{"formula": "iridium", "sg": "No. 225", "case": "random distribution of Br on the Ir sublattice, N_defects/N_sites = 2.9/100", "xc": "r2SCAN on PBEsol geometries", "rough share of the projected density of states at the Fermi level (on Ir) [%]": 99, "rough share of the projected density of states at the Fermi level (on Br) [%]": 1}